DFT results

NbCoSi (F-43m) was studied in PBEsol+DMFT, where its largest lasting magnetic moment of any d shell in the paramagnetic regime equals 0.067 Bohr magnetons and its largest instantaneous d-shell moment m_inst equals 1.715 Bohr magnetons.
NbWCN (Pmn21) was studied in PBEsol+DMFT, where its largest lasting magnetic moment of any d shell in the paramagnetic regime equals 0.063 Bohr magnetons, its largest instantaneous d-shell moment m_inst equals 1.617 Bohr magnetons and its quasiparticle mass renormalization equals 1.025.
Within PBEsol+DMFT, HfNiP (P-6m2) is found to have a largest lasting magnetic moment of any d shell in the paramagnetic regime of 0.023 Bohr magnetons, a largest instantaneous d-shell moment m_inst of 0.984 Bohr magnetons and a quasiparticle mass renormalization of 1.067.
Sc3CoAl3Si2 (P-62m) was studied in PBEsol+DMFT, where its largest lasting magnetic moment of any d shell in the paramagnetic regime equals 0.061 Bohr magnetons, its largest instantaneous d-shell moment m_inst equals 1.376 Bohr magnetons and its quasiparticle mass renormalization equals 1.072.
Within PBEsol+DMFT, IrRh2Te3S6 (C2/m) is found to have a largest lasting magnetic moment of any d shell in the paramagnetic regime of 0.000 Bohr magnetons, a largest instantaneous d-shell moment m_inst of 1.167 Bohr magnetons and a quasiparticle mass renormalization of 1.006.
CaNi2AgZn2 (P-3m1) was studied in PBEsol+DMFT, where its largest lasting magnetic moment of any d shell in the paramagnetic regime equals 0.050 Bohr magnetons, its largest instantaneous d-shell moment m_inst equals 0.875 Bohr magnetons and its quasiparticle mass renormalization equals 1.167.
CoB (Cmcm) was studied in PBEsol+DMFT, where its largest lasting magnetic moment of any d shell in the paramagnetic regime equals 0.114 Bohr magnetons, its largest instantaneous d-shell moment m_inst equals 1.411 Bohr magnetons and its quasiparticle mass renormalization equals 1.315.
Within PBEsol+DMFT, Ti2PtAl3 (Cmmm) is found to have a largest lasting magnetic moment of any d shell in the paramagnetic regime of 0.278 Bohr magnetons, a largest instantaneous d-shell moment m_inst of 1.647 Bohr magnetons and a quasiparticle mass renormalization of 1.248.
AgCu2GaS4 (I-42m) was studied in PBEsol+DMFT, where its largest lasting magnetic moment of any d shell in the paramagnetic regime equals 0.028 Bohr magnetons, its largest instantaneous d-shell moment m_inst equals 0.454 Bohr magnetons and its quasiparticle mass renormalization equals 1.013.
Within PBEsol+DMFT, NbMoSeTe3 (P3m1) (-3% biaxial strain in the (0001) plane) is found to have a largest lasting magnetic moment of any d shell in the paramagnetic regime of 0.278 Bohr magnetons, a largest instantaneous d-shell moment m_inst of 1.773 Bohr magnetons and a quasiparticle mass renormalization of 1.154.
Zr2Ru3PdSi3 (Amm2) was studied in PBEsol+DMFT, where its largest lasting magnetic moment of any d shell in the paramagnetic regime equals 0.146 Bohr magnetons, its largest instantaneous d-shell moment m_inst equals 1.479 Bohr magnetons and its quasiparticle mass renormalization equals 1.103.
CaF2-type CoSi2 (+2.25% shear strain between [110] and [001]) was studied in PBEsol+DMFT, where its largest lasting magnetic moment of any d shell in the paramagnetic regime equals 0.046 Bohr magnetons, its largest instantaneous d-shell moment m_inst equals 1.273 Bohr magnetons and its quasiparticle mass renormalization equals 1.107.
AgRhSe2 (R3m) was studied in PBEsol+DMFT, where its largest lasting magnetic moment of any d shell in the paramagnetic regime equals 0.000 Bohr magnetons and its largest instantaneous d-shell moment m_inst equals 1.169 Bohr magnetons.
Within PBEsol+DMFT, ScV3B8 (P6/mmm) is found to have a largest lasting magnetic moment of any d shell in the paramagnetic regime of 0.137 Bohr magnetons, a largest instantaneous d-shell moment m_inst of 1.765 Bohr magnetons and a quasiparticle mass renormalization of 1.165.
Ta2Ti2CN3 (P3m1) was studied in PBEsol+DMFT, where its largest lasting magnetic moment of any d shell in the paramagnetic regime equals 0.239 Bohr magnetons, its largest instantaneous d-shell moment m_inst equals 1.442 Bohr magnetons and its quasiparticle mass renormalization equals 1.207.
TiPS (Immm) was studied in PBEsol+DMFT, where its largest lasting magnetic moment of any d shell in the paramagnetic regime equals 0.067 Bohr magnetons, its largest instantaneous d-shell moment m_inst equals 1.547 Bohr magnetons and its quasiparticle mass renormalization equals 1.072.